{"formula": "cubic Cl2Sr", "xc": "r2SCAN+rVV10", "D_calc [g/cm^3]": 3.14, "E_compound − E_competing phases [meV/atom]": 9, "atomisation energy per atom [eV atom⁻¹]": 4.45, "expt.": "density = 3.094 g/cm³, cohesive energy = 295.9 kcal/mol"}
{"formula": "Lu2Pt2Sn", "sg": "P4/mbm", "xc": "DFT-PBE", "D_calc [g/cm^3]": 13.37, "E_compound − E_competing phases [meV/atom]": 28, "atomisation energy per atom [eV atom⁻¹]": 5.61, "density of states at the Fermi energy [per eV per atom]": 0.47}
{"formula": "K2Ni2Br3Cl3", "sg": "P63/mmc", "xc": "r2SCAN+rVV10", "net magnetization [μB per atom]": 0.00}
{"formula": "Bi2Li4Sr", "sg": "R-3m", "xc": "r2SCAN+rVV10", "volume [Å³/atom]": 24.2}
{"formula": "cubic BiLi3", "xc": "DFT-r2SCAN", "calculated minimum vertical gap between the valence and conduction bands [eV]": 1.53}
{"formula": "K4SeS2", "sg": "R-3m", "case": "gap: G0W0, wavelength: 589, thickness: 500", "xc": "r2SCAN+rVV10 with independent particles and G0W0's gap, where absorption reaches 1 per μm", "remark": "0.54 eV above the gap", "optical absorption edge taken at α = 1 μm⁻¹ [eV]": 4.10}
{"formula": "FeN2", "sg": "Pnnm", "case": "no spin", "xc": "DFT-r2SCAN", "D_calc [g/cm^3]": 6.17, "atomisation energy per atom [eV atom⁻¹]": 4.55, "density of states at the Fermi energy [per eV per atom]": 0.381}
{"formula": "Cs2H6Si", "sg": "Fm-3m", "xc": "DFT-r2SCAN", "D_calc [g/cm^3]": 3.22, "E_compound − E_competing phases [meV/atom]": -111, "atomisation energy per atom [eV atom⁻¹]": 2.51}
{"formula": "Fe3Ge2MnW", "sg": "R3m", "xc": "DFT-PBE", "volume [Å³/atom]": 13.0}
{"formula": "Lu2PbSe4", "sg": "Cmc2_1", "xc": "r2SCAN with spin-orbit coupling", "Rashba parameter at the conduction band minimum (r2SCAN) [eV Å]": 0.06, "fraction of the CBM spin texture along a single axis (r2SCAN) [%]": 99, "overall weight of one spin axis in the CB-edge spin texture with the r2SCAN meta-GGA [%]": 99, "r2SCAN VBM valley splitting [meV]": 0.000}
{"formula": "I2MgO6", "sg": "P2_1", "xc": "PBE0", "volume [Å³/atom]": 15.4}
{"formula": "BiNTi3", "sg": "Cmcm", "xc": "DFT-r2SCAN", "heat of formation [eV atom⁻¹]": -0.92}
{"formula": "YVO4", "sg": "I41/amd", "xc": "DFT-r2SCAN", "D_calc [g/cm^3]": 4.24, "E_compound − E_competing phases [meV/atom]": -200, "atomisation energy per atom [eV atom⁻¹]": 6.65, "expt.": "density = 4.25 g/cm³ (zircon type, synthetic)"}
{"formula": "Cs2Mn3NaSn3", "sg": "P6/mmm", "xc": "DFT-r2SCAN", "heat of formation [eV atom⁻¹]": 0.41}
{"formula": "AsCl2Hg2", "sg": "C2/m", "xc": "DFT-HSE06", "calculated Eg [eV]": 2.17}
{"formula": "ScSe2Tl", "sg": "R-3m", "xc": "r2SCAN+rVV10", "Tl s character of the valence band edge [%]": 19}